Computed values

Compound & Space group & Theory & Result \\
\hline
C$_{16}$H$_{14}$CdO$_{7}$ & P-1 & r²SCAN+rVV10 & single-crystal elastic constant C45 -2.3 GPa; single-crystal elastic constant C46 2.9 GPa; single-crystal elastic constant C56 1.0 GPa \\
Ga$_{5}$Ir$_{6}$Ni & Immm & r2SCAN meta-GGA & single-crystal elastic constant C44 102 GPa; single-crystal elastic constant C55 73.2 GPa; single-crystal elastic constant C66 109 GPa \\
LaRhGeO & P4/nmm & r2SCAN meta-GGA & single-crystal elastic constant C11 178 GPa; single-crystal elastic constant C12 81.4 GPa; single-crystal elastic constant C13 68.0 GPa; single-crystal elastic constant C33 99.0 GPa; single-crystal elastic constant C44 40.5 GPa; single-crystal elastic constant C66 81.8 GPa \\
Ti6FeZn & I4/mmm & r2SCAN meta-GGA & single-crystal elastic constant C11 158 GPa; single-crystal elastic constant C12 75.2 GPa; single-crystal elastic constant C13 89.4 GPa; single-crystal elastic constant C33 105 GPa; single-crystal elastic constant C44 84.9 GPa; single-crystal elastic constant C66 66.7 GPa \\
gamma-PdCl$_{2}$ & P2$_{1}$/c & r²SCAN+rVV10 & single-crystal elastic constant C44 13.8 GPa; single-crystal elastic constant C55 17.8 GPa; single-crystal elastic constant C66 13.2 GPa; single-crystal elastic constant C15 -5.4 GPa; single-crystal elastic constant C25 -0.5 GPa; single-crystal elastic constant C35 -29.7 GPa \\
TaMgB$_{4}$ & Immm & r2SCAN meta-GGA & single-crystal elastic constant C44 183 GPa; single-crystal elastic constant C55 207 GPa; single-crystal elastic constant C66 264 GPa \\
C$_{2}$H$_{8}$N$_{2}$O$_{7}$V$_{2}$Zn$_{2}$ & P2$_{1}$ & r²SCAN+U+rVV10 & single-crystal elastic constant C46 3.6 GPa \\
delafossite RhAgO$_{2}$ & - & r2SCAN meta-GGA & single-crystal elastic constant C11 234 GPa; single-crystal elastic constant C12 99.9 GPa; single-crystal elastic constant C13 125 GPa; single-crystal elastic constant C33 343 GPa; single-crystal elastic constant C44 15.1 GPa; single-crystal elastic constant C14 -4.0 GPa \\
ZrHf$_{3}$Sc$_{2}$N$_{6}$ & C2/m & r2SCAN meta-GGA & single-crystal elastic constant C46 22.8 GPa \\
rhombohedral HoOF & - & r2SCAN meta-GGA & single-crystal elastic constant C11 261 GPa; single-crystal elastic constant C12 113 GPa; single-crystal elastic constant C13 109 GPa; single-crystal elastic constant C33 231 GPa; single-crystal elastic constant C44 89.0 GPa; single-crystal elastic constant C14 27.7 GPa \\
W$_{6}$Ta$_{5}$Ti & Immm & r2SCAN meta-GGA & single-crystal elastic constant C11 337 GPa; single-crystal elastic constant C12 194 GPa; single-crystal elastic constant C13 210 GPa; single-crystal elastic constant C22 355 GPa; single-crystal elastic constant C23 192 GPa; single-crystal elastic constant C33 337 GPa \\
NH$_{4}$ZrF$_{5}$·H$_{2}$O & P2$_{1}$/c & r²SCAN+rVV10 & single-crystal elastic constant C44 11.0 GPa; single-crystal elastic constant C55 14.9 GPa; single-crystal elastic constant C66 18.5 GPa; single-crystal elastic constant C15 2.8 GPa; single-crystal elastic constant C25 8.9 GPa; single-crystal elastic constant C35 12.4 GPa \\